Computed values

Task: estimate the rev-vdW-DF2 result for Al(C2H5)I* → Al(C2H5)* + I* on the Al-terminated θ-CuAl2(001) surface (remark: the saddle has no imaginary mode on a rigid slab).
Answer: d(Al–I) at the transition state for the bond being cleaved 3.74 Å, Bader charge on the adsorbate in the transition state (net) -0.43 e and ZPE(TS) − ZPE(reactant state) -0.01 eV

Q: What does rev-vdW-DF2 give for loss of one I atom from adsorbed Al(CH3)I2 to the surface, forming Al(CH3)I* and I*, on Al-terminated Al3Ti(110)?
A: The d(Al–I) at the transition state for the bond being cleaved is 3.20 Å, the modulus of the imaginary harmonic frequency of the transition structure on a rigid slab is 22 cm^-1, the Bader charge on the adsorbate in the transition state (net) is -1.06 e and the ZPE(TS) − ZPE(reactant state) is 0.00 eV.

Task: estimate the rev-vdW-DF2 result for Al(CH3)I* → Al(CH3)* + I* on Mo(110) (remark: an earlier saddle may be higher).
Answer: d(Al–I) at the transition state for the bond being cleaved 4.40 Å, modulus of the imaginary harmonic frequency of the transition structure on a rigid slab 69 cm^-1, Bader charge on the adsorbate in the transition state (net) 0.07 e and ZPE(TS) − ZPE(reactant state) -0.01 eV

Q: What does rev-vdW-DF2 give for AlClI3* → AlClI2* + I* on Al/Ir-terminated IrAl(110) (remark: the saddle has no imaginary mode on a rigid slab; further bonds break past the saddle)?
A: The d(Al–I) at the transition state for the bond being cleaved is 3.39 Å, the Bader charge on the adsorbate in the transition state (net) is 0.18 e and the ZPE(TS) − ZPE(reactant state) is 0.00 eV.

Q: What does rev-vdW-DF2 give for the reaction AlCpI2* → AlCpI* + I* on Al-terminated Al3Ta(110)?
A: The d(Al–I) at the transition state for the bond being cleaved is 5.23 Å, the modulus of the imaginary harmonic frequency of the transition structure on a rigid slab is 18 cm^-1, the Bader charge on the adsorbate in the transition state (net) is -1.12 e and the ZPE(TS) − ZPE(reactant state) is -0.01 eV.

Q: What does rev-vdW-DF2 give for AlBrI3* → AlBrI2* + I* on Al/Sc-terminated Al3Sc(111)?
A: The d(Al–I) at the transition state for the bond being cleaved is 2.75 Å, the modulus of the imaginary harmonic frequency of the transition structure on a rigid slab is 58 cm^-1, the Bader charge on the adsorbate in the transition state (net) is -0.84 e and the ZPE(TS) − ZPE(reactant state) is -0.01 eV.